DFT results

amorphous In-Zn mixed oxide with a molar In-to-Zn ratio of 2:1, O atom (bonded to 2 In and 1 Zn; 3.32 Å from the defect) at interstitial H (charge +1; as a hydroxyl; nearest metals In at 2.6 Å, In at 2.6 Å, In at 2.9 Å, In at 3.4 Å and In at 3.5 Å) by r2SCAN (remark: such values missed their lab check; a learned potential made the glass) → ¹⁷O NMR quadrupolar coupling parameter C_Q 3.79 MHz, EFG tensor asymmetry 0.31
amorphous In-Ga-Zn-O (In:Ga:Zn = 2:3:1), O atom (bonded to 1 In and 2 Ga; to 2 In and 2 Ga without the defect; 2.29 Å from the defect) at an O vacancy holding one H (charge +1; as H on metal; the missing O was bonded to 2 In and 2 Ga; nearest metals Ga at 1.9 Å, Ga at 2.4 Å, In at 2.4 Å, In at 2.8 Å and In at 3.4 Å) by LAK on r²SCAN geometries (remark: such values missed their lab check; a learned potential made the glass) → ¹⁷O NMR quadrupolar coupling parameter C_Q 5.25 MHz
amorphous In-Ga-Zn-O (In:Ga:Zn = 1:2:1), O atom (neighbours Ga at 1.83 Å (which has 3 O), Ga at 1.85 Å (5 O), Ga at 1.89 Å (5 O); 2.56 Å from the defect) at an O vacancy holding two H (charge 0; as two H on metals; the missing O was bonded to 2 Ga and 1 Zn; nearest metals Zn at 1.7 Å, Ga at 1.9 Å, Ga at 2.1 Å, Ga at 3.1 Å and Zn at 3.3 Å) by LAK on r²SCAN geometries (remark: such values missed their lab check; a learned potential made the glass) → ¹⁷O NMR quadrupolar coupling parameter C_Q 4.52 MHz, EFG tensor asymmetry 0.39
amorphous In-Ga oxide (In:Ga = 1:5), O atom (bonded to 3 Ga; 2.76 Å from the defect) at an O vacancy (charge 0; the missing O was bonded to 4 Ga; nearest metals Ga at 1.5 Å, Ga at 2.0 Å, Ga at 2.3 Å, Ga at 2.4 Å and Ga at 3.3 Å) by HSE06 on r²SCAN geometries (remark: such values missed their lab check; a learned potential made the glass; the sign means little, as η is near 1) → ¹⁷O NMR quadrupolar coupling parameter C_Q 4.64 MHz
amorphous In-Ga-Zn-O (In:Ga:Zn = 1:3:6), O atom (bonded to 2 Ga and 2 Zn at 1.87 to 2.33 Å), melt-quench model no. 6, without defects by LAK on r²SCAN geometries (remark: such values missed their lab check; a learned potential made the glass) → ¹⁷O NMR quadrupolar coupling parameter C_Q -2.92 MHz
amorphous In-Ga-Zn-O (In:Ga:Zn = 5:1:6), O atom (bonded to 2 In and 1 Ga; 2.95 Å from the defect) at an O vacancy (charge +2; the missing O was bonded to 2 In and 2 Zn; nearest metals Zn at 2.2 Å, In at 2.2 Å, Zn at 2.6 Å, In at 2.6 Å and Ga at 3.3 Å) by HSE06 on r²SCAN geometries (remark: such values missed their lab check; a learned potential made the glass) → ¹⁷O NMR quadrupolar coupling parameter C_Q 5.25 MHz
amorphous In-Zn oxide (In:Zn = 5:1), O atom (bonded to 3 In and 1 Zn; 2.85 Å from the defect) at an O vacancy holding one H (charge +1; as H on metal; the missing O was bonded to 2 In and 1 Zn; nearest metals Zn at 1.9 Å, In at 2.2 Å, In at 2.5 Å, Zn at 3.2 Å and In at 3.2 Å) by HSE06 on r²SCAN geometries (remark: such values missed their lab check; a learned potential made the glass) → ¹⁷O NMR quadrupolar coupling parameter C_Q 1.54 MHz
amorphous InGaZnO$_4$ generated with a cooling rate of 3 K/ps, O atom (bonded to 2 Ga and 1 Zn; 2.97 Å from the defect) at an O vacancy with one H 3.4 Å away (charge -1; as H on metal; the missing O was bonded to 2 Ga and 2 Zn; the metals nearest to the vacant site are Zn at 1.3 Å, Zn at 1.6 Å, Ga at 2.3 Å, In at 2.8 Å and Ga at 3.2 Å) by r2SCAN (remark: such values missed their lab check; a learned potential made the glass; it may ionize in a larger cell; metals trap two of the electrons, and in HSE06 such forms are almost never as stable as charge +1) → ¹⁷O NMR quadrupolar coupling parameter C_Q 3.80 MHz, EFG tensor asymmetry 0.63